[HSE06] Cd1 In2 O6 Sn1 (space group P-6m2, No. 187): calculated band-gap energy = 0.0 eV
[LDA] AuCuSn2 (space group Pnnm), +2% uniaxial strain along [001]: calculated band-gap energy = 0.0 eV